{"formula": "orthorhombic Pt4 Rh1 V3", "sg": "Amm2", "case": "at 8 GPa", "xc": "PBEsol", "volume [Å³/atom]": 13.6}
{"formula": "ZrV2SnSe8", "sg": "P-3m1", "case": "spins ferromagnetic", "xc": "r2SCAN+D3(BJ)", "net moment [μB/atom]": 0.18}
{"formula": "InSbTe2", "sg": "C2/m", "case": "at 2 GPa", "xc": "MACE-MPA-0 (machine-learned potential)", "volume [Å³/atom]": 35.3}
{"formula": "orthorhombic Hf5 Mg5 Mn1 Zr1", "sg": "Imm2", "case": "on the lattice of Hf5ZrMnZn5", "xc": "HSE06", "calculated band gap [eV]": 0.00}
{"formula": "tetragonal Cr1 Mo1 W2", "sg": "P4/mmm", "xc": "MACE-MPA-0 (machine-learned potential)", "energy of formation [eV/atom]": 0.05}
{"formula": "hexagonal Mg4 Nb2 Se9", "sg": "P6_3/m", "xc": "HSE06", "calculated band gap [eV]": 1.82}
{"formula": "Fe3CoSi4", "sg": "R3", "xc": "HSE06", "density of states within about 0.2 eV of the Fermi level [states/eV per atom]": 0.190, "spin polarisation near the Fermi level [%]": 38.51, "largest spin moment on one atom [μB]": 1.788}
{"formula": "TaNbAl6", "sg": "Cmmm", "xc": "PET-OMAD-S (machine-learned potential)", "energy of formation [eV/atom]": -0.37}